Calculations on Ga replacing Ru in BaLaNiRuO$_6$ [I$\bar{4}$, no. 82] (on 1 of 4 sublattice sites) with GGA-PBEsol (remark: doubtful: the moment doesn't fit the electron count, so bands are partly filled on this k-mesh) yield a density of states within about 0.4 eV of the Fermi level of 0.387 states/eV per atom, a spin polarisation near the Fermi level of 27.65 %, a net spin moment of the cell of 14.53 μB and a largest spin moment on one atom of 1.529 μB.

With r2SCAN+SOC, we obtain for a neutral Bi-on-Sn antisite defect in Ba$_3$Sn$_2$BiO$_9$ [P$\bar{3}$m1, no. 164] (supercell size: 30 atoms) a density of states within about 0.4 eV of the Fermi level of 0.081 states/eV per atom.

Calculations on Pb replacing Ti (site 1 of 4) in HfZr$_2$Ti$_4$N$_7$ [R3m, no. 160] (Pb doping level: 25%) with LAK yield a density of states within about 0.4 eV of the Fermi level of 0.264 states/eV per atom.

With MGGAC, we obtain for a neutral I vacancy in Sr2CuO2ClI [I4mm] (35-atom cell) a density of states within about 0.4 eV of the Fermi level of 0.102 states/eV per atom.

Calculations on S replacing Se (site 3 of 4) in Mn$_3$Se$_4$Te$_2$ [P3m1, no. 156] (on 1 of 16 sublattice sites) with rVV10 yield a density of states within about 0.4 eV of the Fermi level of 0.625 states/eV per atom, a spin polarisation near the Fermi level of -7.84 %, a net spin moment of the cell of 35.16 μB and a largest spin moment on one atom of 3.106 μB.

With GGA-PBEsol, we obtain for vanadium replacing W in Rh$_2$WO$_6$ [P4$_2$/mnm, no. 136] (on 1 of 4 sublattice sites) a density of states within about 0.4 eV of the Fermi level of 0.353 states/eV per atom.

With GGA-PBEsol, we obtain for Li$_3$Si [Immm, no. 71] a density of states within about 0.4 eV of the Fermi level of 0.333 states/eV per atom.

Calculations on a neutral Si vacancy in Ba$_3$Cu$_3$Si$_2$ [R$\bar{3}$m, no. 166] (supercell size: 32 atoms) with r²SCAN yield a density of states within about 0.4 eV of the Fermi level of 0.488 states/eV per atom.

Calculations on a neutral Ru vacancy in ScZrRuAg [P4mm, no. 99] (supercell size: 32 atoms) with r2SCAN-L yield a density of states within about 0.4 eV of the Fermi level of 0.822 states/eV per atom.

Calculations on a neutral Ag-on-Zn antisite defect in Ag$_3$ZnAl$_6$ [P$\bar{3}$m1, no. 164] (supercell size: 40 atoms) with HSE06 yield a density of states within about 0.4 eV of the Fermi level of 0.271 states/eV per atom.

With r2SCAN+SOC, we obtain for Nb$_2$CuCS$_2$ [P3m1, no. 156] a density of states within about 0.4 eV of the Fermi level of 0.266 states/eV per atom.

Calculations on Co substituting for Ni (site 2 of 2) in La4Ni3O8 [I4/mmm] (1 in 6) with r²SCAN yield a density of states within about 0.4 eV of the Fermi level of 0.146 states/eV per atom, a spin polarisation near the Fermi level of -28.20 %, a net spin moment of the cell of 6.274 μB and a largest spin moment on one atom of 2.124 μB.

Calculations on Mn replacing Na in Na$_4$TcO$_5$ [I4, no. 79] (on 1 of 12 sublattice sites) with r²SCAN (remark: doubtful: the cells may be in different spin or electronic states, so their differences needn't come from the stated change) yield a density of states within about 0.4 eV of the Fermi level of 0.172 states/eV per atom.

Calculations on Zn substituting for Pd in PdSn5 [Fmmm] (1 in 4) with HSE06 yield a density of states within about 0.4 eV of the Fermi level of 0.376 states/eV per atom.

Calculations on a neutral Ti vacancy (site 1 of 2) in TiNbC [R3m] (24-atom cell) with GGA-PBEsol yield a density of states within about 0.4 eV of the Fermi level of 0.599 states/eV per atom.

Calculations on LaRhSi [P2$_1$3, no. 198] with GGA-PBEsol yield a density of states within about 0.4 eV of the Fermi level of 0.471 states/eV per atom.